With r2SCAN with HSE06 band edges, we obtain for F substituting for S (F_S) in Zn2HgS3 in No. 43 (site 16b at 0.02 0.42 0.62, in the growth that favours it most) a formation energy at the VBM for charge state +1 of -0.44 eV, a formation energy at the VBM for charge state 0 of 1.45 eV and a formation energy at the VBM for charge state -1 of 2.57 eV.

With r2SCAN with HSE06 band edges, we obtain for a N-site vacancy (V_N) in wurtzite-derived Mg2PN3 (site 8b at 0.14 0.2 0.55, in the growth that favours it most) (remark: further charges may be stable) a formation energy at the VBM for charge state -3 of 16.62 eV.

With r2SCAN with HSE06 band edges, we obtain for antisite vanadium on the Ca sublattice in V2Ca2O7 in No. 12 (in the growth that favours it most) a formation energy at the VBM for charge state +2 of -4.69 eV, a formation energy at the VBM for charge state +1 of -2.38 eV, a formation energy at the VBM for charge state 0 of 1.03 eV and a formation energy at the VBM for charge state -3 of 15.74 eV.

Calculations on a Si-site vacancy (V_Si) in GeSiS3 in No. 14 (in the growth that favours it most) with r2SCAN+rVV10 with HSE06 band edges (remark: further charges may be stable) yield a formation energy at the VBM for charge state 0 of 2.51 eV, a formation energy at the VBM for charge state -1 of 3.50 eV, a formation energy at the VBM for charge state -2 of 4.54 eV and a formation energy at the VBM for charge state -4 of 8.59 eV.

Calculations on Zr substituting for Pr (Zr_Pr) in Pr2O2Te in No. 139 (in the growth that favours it most) with r2SCAN with HSE06 band edges (remark: further charges may be stable) yield a formation energy at the VBM for charge state +1 of -1.05 eV and a formation energy at the VBM for charge state 0 of 0.56 eV.

With r2SCAN+rVV10 with HSE06 band edges, we obtain for Ge on Si's site in GeSiSe3 in C2/m (in the growth that favours it most) a formation energy at the VBM for charge state +1 of 0.29 eV, a formation energy at the VBM for charge state 0 of -0.09 eV, a formation energy at the VBM for charge state -1 of 1.34 eV and a formation energy at the VBM for charge state -2 of 2.14 eV.

With r2SCAN with HSE06 band edges, we obtain for N substituting for O (N_O) in Sn3O4 in No. 135 (site 8h at 0.1 0.62 0, in the growth that favours it most) (remark: further charges may be stable) a formation energy at the VBM for charge state 0 of 1.88 eV and a formation energy at the VBM for charge state -1 of 2.58 eV.

With r2SCAN with HSE06 band edges, we obtain for Si substituting for As (Si_As) in SbO5As in No. 19 (in the growth that favours it most) (remark: further charges may be stable) a formation energy at the VBM for charge state 0 of 1.91 eV and a formation energy at the VBM for charge state -1 of 3.44 eV.

With r2SCAN with HSE06 band edges, we obtain for Zn substituting for Sn (Zn_Sn) in cassiterite (SnO2) (in the growth that favours it most) a formation energy at the VBM for charge state +1 of 3.72 eV, a formation energy at the VBM for charge state -1 of 5.13 eV and a formation energy at the VBM for charge state -2 of 6.77 eV.

With r2SCAN+rVV10 with HSE06 band edges, we obtain for Sr substituting for Ag (Sr_Ag) in InZnAgSe3 in No. 8 (in the growth that favours it most) a formation energy at the VBM for charge state +1 of 0.98 eV and a formation energy at the VBM for charge state 0 of 1.92 eV.

Calculations on In on Cu's site in CuHg2InS4 in Pmn21 (in the growth that favours it most) with r2SCAN with HSE06 band edges (remark: further charges may be stable) yield a formation energy at the VBM for charge state +2 of -0.86 eV, a formation energy at the VBM for charge state +1 of -0.15 eV and a formation energy at the VBM for charge state 0 of 0.57 eV.

With r2SCAN+rVV10 with HSE06 band edges, we obtain for antisite Se on the As sublattice (Se_As) in As2Se3 in No. 2 (site 2i at 0.39 0.69 0.67, in the growth that favours it most) a formation energy at the VBM for charge state +1 of 0.46 eV, a formation energy at the VBM for charge state 0 of 1.08 eV and a formation energy at the VBM for charge state -1 of 1.95 eV.